amorphous SiO2 with 4.1 OH per nm², reaction O-H* + SiMe2(NMe2)2 → O-SiMe2(NMe2)* + HNMe2 (SiMe2(NMe2)2 = bis(dimethylamino)dimethylsilane), 1.45 nm² cell, gas at 10 Pa
functional: transition-state theory on rev-vdW-DF2//r²SCAN+rVV10
remark: this method missed its lab check on sticking probabilities; one patch of a glass that a learned potential made; the slab has a lower form
Arrhenius activation energy referenced to the adsorbed state at 250 °C: 0.66 eV
log10 of the first-order rate constant for reaction of the adsorbed species, in s⁻¹, at 250 °C: 5.0
log10 of the reverse rate constant in s⁻¹ at 250 °C: 1.7
log10 of the probability of reaction per gas-surface collision at 250 °C: -4.1

amorphous Si3N4 with 4.3 NH2 and 4.3 NH per nm², reaction [C5H7O2]* + HfCp(OMe)3 → OMe* + [C5H7O2]Hf(C5H5)(OMe)2 (HfCp(OMe)3 = (cyclopentadienyl)trimethoxohafnium) at a full inhibitor layer of acetylacetone (enol) (bound by Hacac + NH2* → C5H7O2* + NH3; 3.4 per nm²), 1.16 nm² cell, gas at 10 Pa
functional: transition-state theory on HSE06-D3(BJ)//r²SCAN+rVV10
remark: not checked against measurements; from a constrained structure, not a true saddle; its edge-sharing tetrahedra may be unusually reactive; one patch of a glass that a learned potential made; the slab has a lower form; with estimated vibrations
Arrhenius activation energy referenced to the adsorbed state at 250 °C: 4.63 eV
log10 of the first-order rate constant for reaction of the adsorbed species, in s⁻¹, at 250 °C: -35.6
log10 of the probability of reaction per gas-surface collision at 250 °C: -46.6